DFT-r2SCAN predicts that NiZrGeAs (P4/nmm) (2 GPa) has a density of states N(E) averaged over approximately E<sub>F</sub> ± 0.2 eV of 0.587 states/eV per atom, a spin polarization near the Fermi level of -57.31 % and a largest atomic spin magnetic moment of 0.287 μB. DFT-PBEsol gives RhNi<sub>3</sub>Cu<sub>3</sub>Al (R3m) a density of states N(E) averaged over approximately E<sub>F</sub> ± 0.2 eV of 0.802 states/eV per atom.